Calculated properties

CuDyAs2 (#129) was studied in DFT-r2SCAN, where its DOS at EF equals 0.21 per eV per atom. Ni2ScTh2 (#127) was studied in DFT-r2SCAN, where its DOS at EF equals 0.80 per eV per atom.